First-principles data

Calculations on YSc$_{2}$InN$_{4}$ (I-4m2, tetragonal) with optB88-vdW (remark: doubtful: it includes the strain energy of another functional's geometry) yield an energy of formation of -1.74 eV per atom.
With PET-OMat-S (machine-learned potential), we obtain for In$_{6}$P$_{3}$NSb$_{2}$ (P3m1, trigonal) a shear modulus (Hill average) of 20.10 GPa, a Young's modulus (Hill average) of 53.02 GPa, an elastic constant C11 of 71.31 GPa, an elastic constant C12 of 35.67 GPa, an elastic constant C13 of 32.00 GPa and an elastic constant C33 of 100.1 GPa.
With SCAN, we obtain for α-Sn (at 2 GPa) a density of states within about 0.2 eV of the Fermi level of 0.061 states/eV per atom.
With DFT (PBEsol), we obtain for ScTaC$_{2}$ (R3m, rhombohedral) (remark: doubtful: the cell is unstable against strain in DFT) an elastic constant C11 of 282.7 GPa, an elastic constant C12 of 127.6 GPa, an elastic constant C13 of 14.38 GPa, an elastic constant C33 of 277.7 GPa and an elastic constant C44 of -163.2 GPa.